PBEsol predicts that the band of the skeletal bend at CH bonded to two C and Hf (mixed with the bend of CH bonded to two C and Hf; skeletal bend at HfH bonded to five C, N and O; the higher in wavenumber of 2 such; 2 modes per cell) at the reacting site after the step O-Hf(C5H5)(NMe2)2* → O-HfH(C5H5)(NMe2)* + MeN=CH2 (earlier: HfCp(NMe2)3 binds at O-H and loses NMe2 as HNMe2) on α-cristobalite SiO2(101) with 4.9 single silanols per nm² (1.6 nm² cell) (remark: not checked against measurements; the product may have lower forms) has an infrared intensity (per cell, field normal to the surface) of 2.4 km/mol.
PBEsol gives the band of the Si-Ge stretch of GeH3 bonded to Si (mixed with the motion of the slab's own bonds; 2 modes per cell) at the reacting site after the step Ge2H6(g) → GeH3* + GeH3* (at the two atoms of one dimer (bare Si and bare Si)) on otherwise H-passivated Si(001)-(2×1) surface (2.4 nm² cell) (remark: not checked against measurements; the product may have lower forms; less sure, as it couples to atoms that were held) an infrared intensity (per cell, field normal to the surface) of 0.0 km/mol.
PBEsol predicts that the band of the bend of GeH bonded to three Ge (2 modes per cell) at the reacting site before the step GeH3(g) + H* → GeH4(g) (at a surface Ge atom) on H-covered Ge(111) (1.2 nm² cell) (remark: not checked against measurements) has an infrared intensity (per cell, field normal to the surface) of 0.0 km/mol.
r²SCAN+rVV10 gives the band of the antisymmetric Mo-F stretch of F bonded to Mo (mixed with the torsion of NH2 bonded to Si; the lower in wavenumber of 2 such; one mode per cell) at the reacting site after the step N-MoF5* + NH3 → N-MoF4(NH2)* + HF (earlier: MoF6 binds at N-H and loses F as HF; one surface proton had also moved) on (0001)-oriented β-Si3N4 with 6.0 NH2 and 6.0 NH surface species per nm² (1.5 nm² cell) (remark: not checked against measurements; the product may have lower forms; less sure, as it couples to atoms that were held) an infrared intensity (per cell, field normal to the surface) of 4.1 km/mol.
PBEsol gives the band of the Al-O stretch of OH bonded to two Al and Hf (mixed with the motion of the slab's own bonds; skeletal bend at Al bonded to six O; one mode per cell) at the reacting site before the step O-HfCl3* + H2O → O-HfCl2(OH)* + HCl (earlier: HfCl4 binds at O-H and loses Cl as HCl) on hydroxylated α-Al2O3(0001), with 15.3 bridging OH per nm² (1.4 nm² cell) (remark: not checked against measurements; less sure, as it couples to atoms that were held; rough, from few k-points) an infrared intensity (per cell, summed over both in-plane directions) of 280 km/mol.
rev-vdW-DF2 predicts that the band of the wag of CH2 bonded to C and S (mixed with the rock of CH3 bonded to C; one mode per cell) at the reacting site after the step OH* + EtSH → SEt* + H2O on hydroxylated m-HfO2(-111) with 2.3 terminal and 2.3 bridging OH groups per nm² (1.3 nm² cell) (remark: not checked against measurements; the product may have lower forms) has an infrared intensity (per cell, field normal to the surface) of 4.7 km/mol.
PBEsol predicts that the band of the bend of OH bonded to three Zn (mixed with the bend of OH bonded to Mo and Zn; the lower in wavenumber of 2 such; one mode per cell) at the reacting site after the step O-H* + MoO2Cl2 → O-MoO2Cl* + HCl on OH-terminated wurtzite ZnO(0001) (5.6 bridging OH nm⁻²) (1.1 nm² cell) (remark: not checked against measurements; the slab has an unscreened polarization field; the product may have lower forms) has an infrared intensity (per cell, field normal to the surface) of 1.4 km/mol.